Computed values

PdIn₃ (space group No. 62) was studied in r2SCAN meta-GGA, where its real part ε_1 of the complex permittivity for 633 nm light equals -20 and its Im(ε) at 633 nm equals 28.